Task: estimate the r²SCAN result for orthorhombic La2Ir2Ga in Immm.
Answer: C_abs/V of a small sphere in water (400–700 nm) 13 μm²/μm³ and C_abs/V of a small sphere in water (700–1350 nm) 5.6 μm²/μm³

Task: estimate the r2SCAN+U result for monoclinic RbK2PuBr6 in P21/c.
Answer: Rb-site Vzz -1.89 ×10²¹ V/m², EFG asymmetry parameter η at the Rb site 0.52, magnitude of CQ(Rb) 6.10 MHz, highest ν_NQR(Rb) 3.18 MHz, K-site Vzz 1.09 ×10²¹ V/m² and EFG asymmetry parameter η at the K site 0.64

Q: What does r²SCAN give for Ca3Zn4Si4 in Immm?
A: The volume is 19 Å³/atom.

Task: estimate the r2SCAN+rVV10 result for rhombohedral Sn2TeI2 in R-3m.
Answer: electron effective mass in the ab plane 0.21 m0 and electron effective mass along [001] 1.1 m0

Q: What does r²SCAN give for cubic Ti3PtAl2N in Fd-3m?
A: The bulk modulus B0 is 187 GPa.

Task: estimate the r²SCAN result for monoclinic BaAg(SeO3)2 in C2/c.
Answer: Se-site Vzz -34.5 ×10²¹ V/m² and EFG asymmetry parameter η at the Se site 0.12

Q: What does HSE06 give for triclinic SrCa7Mn5Ti3O23 in P1?
A: The highest Mn on-site moment magnitude within atom-centered spheres is 3.23 μB.

Task: estimate the r²SCAN result for trigonal CaMg5P4 in P-3m1.
Answer: Ca-site Vzz -0.22 ×10²¹ V/m², EFG asymmetry parameter η at the Ca site 0.00, magnitude of CQ(Ca) 0.221 MHz and highest ν_NQR(Ca) 0.047 MHz